First-principles data

Within WC, Nb3B2 (P4/mbm) is found to have a DOS within ~0.4 eV of EF of 0.332 states/eV per atom.
a (010)-oriented calcium peroxide surface (C2/c) (thickness t = 5.3 Å) was studied in WC, where its ionization potential equals 2.77 eV.
Within MVS, Mn substituting for Ni (site 4 of 4) in MoNi9Al2 (P4/mmm) (11.1% Mn) is found to have a DOS within ~0.4 eV of EF of 0.699 states/eV per atom, a spin polarization near the Fermi level of -32.58 %, a total spin magnetic moment of the cell of 2.692 μ_B and a maximum spin magnetic moment on a single atom of 3.056 μ_B.
The neutral Co self-interstitial (Co_i) in InCoTiSe3 (P2_1/m) (36-atom host supercell) was studied in PBEsol, where its maximum change in position of a host atom equals 0.938 Å.
A neutral missing Ge atom (VGe) in Ca2Ir2GeSi (P4mm) (24-atom cell, μi = μi(pure element)) was studied in HSE06 (remark: doubtful: it includes the strain energy of another functional's geometry), where its energy of formation equals 2.75 eV.
Within r2SCAN+D3(BJ)-ATM, the (100) surface of Sr3Al2SnGe (Imm2) (10.8 Å film) is found to have an E_surf of 1.01 J m-2.
TlCdSbCl6 (P312) was studied in r²SCAN, where its enthalpy of formation equals -1.15 eV per atom.
Within r²SCAN, Ga3AlP3As (Pm) is found to have an enthalpy of formation of -0.54 eV per atom.
MgCd3Te4 (Amm2) was studied in DD-RSH-CAM, where its calculated largest spacing between adjacent energy levels near the Fermi level equals 2.160 eV and its calculated gap between the highest occupied and lowest unoccupied levels equals 2.160 eV.
marcasite-type ruthenium dinitride was studied in HSE12, where its calculated bandgap energy equals 0.00 eV.
SrIn8 (I4/mmm) was studied in HSE06, where its calculated bandgap energy equals 0.00 eV.
A sheet of bismuth selenobromide (P6_3mc) (4-layer) was studied in HSE06+D3, where its energy of cleavage equals 0.20 J m-2.